RbTa₂S₄ (Pmmn) | r2SCAN | net magnetic moment μ 0.0 μ_B/atom
Na₂La₂Cu(BO₃)₃ (Ima2) | r2SCAN | net magnetic moment μ 0.0 μ_B/atom
RbKHf6Ti9C12O6 (P-6c2) | r2SCAN | net magnetic moment μ 0.0 μ_B/atom
SnB₂O₄ (Pbcn) | HSE06 | net magnetic moment μ 0.0 μ_B/atom
(N₂O)(CF₄)₂(PF₅)₅ (Cm) | r²SCAN+rVV10 | net magnetic moment μ 0.0 μ_B/atom
LiCdAlF6 (P6322) | r²SCAN+rVV10 | net magnetic moment μ 0.0 μ_B/atom
Ti7Ta2O7N2 (Amm2) | r2SCAN | net magnetic moment μ 0.0 μ_B/atom
Cd₃Zn₇Al₄Se₁₅ (P1) | r²SCANh | net magnetic moment μ 0.0 μ_B/atom
NdRuGe (P4/nmm) | r2SCAN (remark: 4f moments left out) | net magnetic moment μ 0.0 μ_B/atom
Ir₃Pt₅P₃ (R3m) | r2SCAN | net magnetic moment μ 0.0 μ_B/atom
SrCu₁₆Be₇SnSi₇Te₃₂ (P4̄2m) | HSEsol | net magnetic moment μ 0.0 μ_B/atom
CdZn₂F₆ (P4₂/mnm) | r2SCAN | net magnetic moment μ 0.0 μ_B/atom
Cs5Sr2Ta2O8F3 (R-3m) | PBE0 | net magnetic moment μ 0.0 μ_B/atom
Zn3TeI4 (I-4m2) | r²SCAN+rVV10 | net magnetic moment μ 0.0 μ_B/atom
NaPtCu (Imma) | r2SCAN | net magnetic moment μ 0.0 μ_B/atom
Fe₆Ge₂N (I4/mmm) | r2SCAN | net magnetic moment μ 0.0 μ_B/atom